DFT results

amorphous LaAlO3, reaction La-O + H2O → La-OH + H-O of one molecule with one La-O bond, at one 2.48 Å bond picked as typical, with the attacked La bonded to 8 O, and the leaving O to 4 La at angles of 94°, 98° and 147° to the bond
functional: PBE0-D3(BJ) on r2SCAN+rVV10 geometries
remark: barely checked against measurements; a learned potential made the glass; other bonds change too; probably about 0.2 eV too low, to judge by coupled cluster on molecules; the search is unsure in glasses with a metal; the attacked bond doesn't fully break
reaction barrier measured from the free molecule and the empty glass: 0.00 eV
ΔE‡ relative to the molecule's lowest minimum beside the bond: 0.20 eV

amorphous SiO2 with 4.1 OH per nm², reaction O-[C6H15Si]* + HfCp(NMe2)3 → O-Hf(C5H5)(NMe2)2* + [C6H15Si]NMe2 (HfCp(NMe2)3 = (cyclopentadienyl)tris(dimethylamido)hafnium) at a full inhibitor layer of butyl(dimethylamino)dimethylsilane (bound by SiMe2(nBu)(NMe2) + H* → SiC6H15* + C2H7N; 2.1 per nm²), 1.45 nm² cell
functional: ωB97M-V//r2SCAN+rVV10
remark: not checked against measurements; a higher saddle may lie on the way; from a constrained structure, not a true saddle; one patch of a glass that a learned potential made; the slab has a lower form
apparent activation energy relative to the separated reactants: 2.01 eV
activation energy from the adsorbed state: 2.92 eV

amorphous Si3N4 surface with 4.3 NH2 nm⁻² and 4.3 NH nm⁻², reaction N-H* + Ru(EtCp)2 → N-Ru(EtCp)* + EtCpH (Ru(EtCp)2 = bis(ethylcyclopentadienyl)ruthenium) at a full inhibitor layer of CF3COOH (bound by CF3COOH + NH2* → C2O2F3* + NH3; 3.4 per nm²), 1.16 nm² cell
functional: r2SCAN+rVV10
remark: not checked against measurements; its edge-sharing tetrahedra may be unusually reactive; one patch of a glass that a learned potential made; the slab has a lower form
apparent activation energy relative to the separated reactants: 3.25 eV
activation energy from the adsorbed state: 4.04 eV
ETS(inhibited) − ETS(uninhibited), each at its best site: 1.64 eV
energy change of reaction from isolated reactants to adsorbed products: 2.13 eV
overall reaction energy, separated reactants to separated products: 2.47 eV

amorphous Al2O3 with 7.2 OH per nm², reaction AlMe3 → AlMe2* + Me* (AlMe3 = trimethylaluminium) at a full inhibitor layer of acetic acid (bound by AcOH + OH* → C2H3O2* + H2O; 5.4 per nm²), less one molecule per cell,, 1.11 nm² cell
functional: optB88-vdW//r2SCAN+rVV10
remark: not checked against measurements; from a constrained structure, not a true saddle; one patch of a glass that a learned potential made; the reference layer relaxed to a lower form; the slab has a lower form
apparent activation energy relative to the separated reactants: 0.78 eV
activation energy from the adsorbed state: 2.29 eV
ETS(inhibited) − ETS(uninhibited), each at its best site: 1.96 eV

bare (100) face of TiN, reaction Ru(EtCp)2 → C14H17Ru* + H* (by C-H scission, on the surface's metal atoms; Ru(EtCp)2 = bis(ethylcyclopentadienyl)ruthenium) at a full inhibitor layer of butylamine (bound by BuNH2 → C4H10N* + ½ H2; 5.6 per nm²), 1.78 nm² cell
functional: rev-vdW-DF2//r2SCAN+rVV10
remark: not checked against measurements; a higher saddle may lie on the way; from a constrained structure, not a true saddle; other bonds change too
apparent activation energy relative to the separated reactants: 2.55 eV
ETS(inhibited) − ETS(uninhibited), each at its best site: 2.07 eV

bare Cu(111), reaction Hf(NMe2)4 → Hf(NMe2)3* + NMe2* (Hf(NMe2)4 = tetrakis(dimethylamido)hafnium) at a full inhibitor layer of butanethiol (bound by BuSH → C4H9S* + ½ H2; 6.1 per nm²), less one molecule per cell,, 1.48 nm² cell
functional: r2SCAN+rVV10
remark: not checked against measurements; a surface atom is drawn up, over an unknown barrier; from a constrained structure, not a true saddle; its electronic state is in doubt
apparent activation energy relative to the separated reactants: 3.75 eV
activation energy from the adsorbed state: 4.45 eV

bare Mo(110), reaction SiH2(NEt2)2 → SiH(NEt2)2* + H* (SiH2(NEt2)2 = bis(diethylamino)silane) at a full inhibitor layer of butanethiol (bound by BuSH → C4H9S* + ½ H2; 5.9 per nm²), 1.54 nm² cell
functional: rev-vdW-DF2//r2SCAN+rVV10
remark: not checked against measurements; a surface atom is drawn up, over an unknown barrier; from a constrained structure, not a true saddle
apparent activation energy relative to the separated reactants: 6.15 eV
activation energy from the adsorbed state: 6.61 eV

clean W(110) surface, reaction HfCp(NMe2)3 → C11H22HfN3* + H* (by C-H scission; HfCp(NMe2)3 = (cyclopentadienyl)tris(dimethylamido)hafnium) at a full inhibitor layer of butylphosphonic acid (bound by BuPO3H2 → PC4H10O3* + ½ H2; 5.4 per nm²), less one molecule per cell,, 1.48 nm² cell
functional: optB88-vdW//r2SCAN+rVV10
remark: not checked against measurements; from a constrained structure, not a true saddle; the reference layer relaxed to a lower form
apparent activation energy relative to the separated reactants: 5.41 eV
activation energy from the adsorbed state: 6.20 eV
ETS(inhibited) − ETS(uninhibited), each at its best site: 7.93 eV